Calculations on an O atom (in C13H17HfO4; bonded to C and Hf; accepting an H bond from O) of the adsorbed product of the step O-Hf(MeCp)2(OMe)* + O3 → O-Hf(MeCp)(OMe)(MeCpO3)* (earlier: Hf(MeCp)2Me(OMe) binds at O-H and loses Me as CH4) on α-cristobalite SiO2 (101) with silanol number αOH = 4.9 nm⁻² (single silanols) (coverage 0.61 per nm²) with r²SCAN+rVV10 (remark: the product may have lower forms) yield a bond length O-C of 1.43 Å, a bond length O-Hf of 2.00 Å, a hydrogen-bond length from H to its acceptor (accepted from O) of 1.69 Å and a height above the adsorbate-free surface's top heavy atom of 1.7 Å.